Q: What does r²SCAN give for PaPt2Sn2 (P21/m, #11)?
A: The magnetic moment is 0.0 μB per atom.

Q: What does r²SCAN give for MnCoAl2 (I4/mmm, #139)?
A: The average volume per atom is 13 Å³ per atom.

Task: estimate the r²SCAN+rVV10 result for CeSnCl6 (P-31c).
Answer: magnetic moment 0.0 μB per atom

Q: What does r²SCAN give for Zr2V3Al (P63/mmc)?
A: The average volume per atom is 18 Å³ per atom.

Task: estimate the HSE result for BaCaTi2N4 (P4mm, #99).
Answer: average volume per atom 15 Å³ per atom

Q: What does r²SCAN give for Ba4PbBi2 (I-42d, #122)?
A: The maximum local moment m_max is 0.66 μB, the Js is 0.00 T, the unsigned degree of spin polarisation at EF is 0.0 % and the energy by which FM order is favored over the best competing order is -16 meV per magnetic atom.

Q: What does r²SCAN give for AgInSn2S6 (C2/m, #12)?
A: The magnetic moment is 0.0 μB per atom.

Task: estimate the r²SCAN+rVV10 result for Ca2ThI6 (P21/m, #11).
Answer: E_hull (compound itself excluded from the hull) 27 meV atom⁻¹

Task: estimate the r²SCAN+rVV10 result for YNiBC (P4/nmm).
Answer: magnetic moment 0.0 μB per atom

Task: estimate the GGA-PBE result for Na2Cr2SiO6 (C2, #5).
Answer: maximum local moment m_max 2.29 μB, Js 0.00 T and energy by which FM order is favored over the best competing order -134 meV per magnetic atom

Q: What does HSE give for CsTaS3 (Cmc21, #36)?
A: The computed minimum direct band gap is 1.26 eV and the computed Eg (with SOC) is 1.26 eV.

Task: estimate the r²SCAN+U result for Na3Sr2Bi5Ni2O18 (Cm, #8) (remark: the magnetic order is undecided).
Answer: magnetic moment 0.1 μB per atom